First-principles data

Q: What does HSE06 on r2SCAN geometries give for an In atom (neighbours O at 2.02, 2.08, 2.13, 2.14 and 2.27 Å; nearest metal Zn at 3.02 Å; 1.92 Å from the defect) at an O vacancy (charge +2; the missing O was bonded to 3 In; nearest metals In at 1.9 Å, In at 2.1 Å, In at 3.0 Å, In at 3.6 Å and In at 3.7 Å) in amorphous In-Zn oxide (In:Zn = 5:1) (remark: such values missed their lab check, which had only other elements; a learned potential made the glass; includes a lasting rearrangement of the glass)?
A: The ¹¹⁵In nuclear quadrupole coupling constant (C_Q) is -211 MHz and the electric field gradient asymmetry parameter is 0.51.

Q: What does DD-PBE0 on HSE06 geometries give for La_Hf in hafnon (HfSiO4) (charge +1, spin 1, about C1 symmetry, nucleus: O with 1 Si at 1.65 Å and 2 Hf at 2.16 to 2.29 Å, 2.26 Å from the atom with the most spin) (remark: the defect's images may have set the spin's place)?
A: The a_iso(¹⁷O) is -26.6 MHz, the anisotropic ¹⁷O hyperfine coupling constant b (A∥ = a + 2b) is -26.0 MHz, the nuclear quadrupole coupling constant of ¹⁷O is 3.83 MHz and the net unpaired spin inside the atomic Voronoi polyhedron is 0.309 electrons.

Task: estimate the DFT (r2SCAN) result for F trapped at a vacancy of Si in Ti5Si3 (P63/mcm) (F next to 3 Ti).
Answer: shortest fluorine-titanium distance 2.07 Å and distance from F to the nearest ideal Si lattice site (vacant) 1.01 Å

Task: estimate the ωB97M-V//ωB97X-D3(BJ) result for the vapor-phase ligand metathesis of RhCl3 with BBr3 giving RhBrCl2 and BBr2Cl (remark: not checked against measurements; a ground state's spin is unsure).
Answer: ΔH_rxn at 298 K -36.1 kJ mol⁻¹, molar Gibbs energy change on reaction at 100 °C and a pressure of 1 bar -42.1 kJ mol⁻¹, molar Gibbs energy change on reaction at 200 °C and a pressure of 1 bar -43.6 kJ mol⁻¹, molar Gibbs energy change on reaction at 300 °C and a pressure of 1 bar -45.1 kJ mol⁻¹ and molar Gibbs energy change on reaction at 400 °C and a pressure of 1 bar -46.7 kJ mol⁻¹